First-principles data

| Compound | Space group | System | Theory | Remark | Result | lab value |
|---|---|---|---|---|---|---|
| Fe₂PdPt | P4/mmm, tetragonal | FM spin arrangement | PBEsol | - | lattice parameter along the a axis 3.787 Å; lattice parameter c 3.705 Å; ρ 12.92 g/cm³; mean distance to the closest neighbouring atom 2.649 Å | - |
| Pb₃S₂Se | P31m, trigonal | - | PET-OMat-S (machine-learned potential) | - | enthalpy of formation -0.48 eV atom⁻¹ | - |
| Ga2Al2Sb3P | P3m1 | +1.5% biaxial strain in the (0001) plane | PBEsol | - | E_strain 4.429 meV atom⁻¹; ⟨σ_∥⟩ (tension positive) 1.827 GPa | - |
| elemental iron | Fm3̄m, cubic | - | LDA | doubtful | bulk modulus B 346 GPa | Fe (Im-3m): bulk modulus = 170 GPa (isothermal) |
| MoSe₄Sn | - | 2D sheet, uniaxially strained in-plane by +1.6%, normal to a shortest lattice vector | LDA | - | work function 5.40 eV | - |
| CGePbSn | Pmm2, orthorhombic | - | PET-MAD-S 1.6 (machine-learned potential) | doubtful: it relaxed to a cell whose proportions differ from the given one's by over 8% | mean atomic volume 23.4 Å³ per atom | - |
| HfS₈Sn₃ | R3̄m, rhombohedral | - | PBE | - | effective mass of electrons 0.45 m0 | - |
| zinc zirconate | R3c, rhombohedral | - | PBE | - | mean atomic volume 11.9 Å³ per atom | - |
| Sr2ZrRuO6 | I4/m | - | optB88-vdW | - | density of electronic states g(E) within roughly 0.2 eV on either side of the Fermi level 0.270 states/eV per atom; spin polarization ratio near the Fermi energy -94.84 %; largest atomic spin magnetic moment 1.397 Bohr magnetons | - |
| Hf₂S₃Se | Imm2, orthorhombic | - | HSE06@PBE | - | calculated minimum direct band gap 1.059 eV | - |
| Se₄SnTi | P3m1, trigonal | - | LDA | - | mean atomic volume 23.0 Å³ per atom | - |
| Nb3Mo3CuAl | R3 | +3.6% shear strain between [11-20] and [0001] | MACE-MPA-0 (machine-learned potential) | - | E_strain 7.281 meV atom⁻¹; shear stress component 4.002 GPa | - |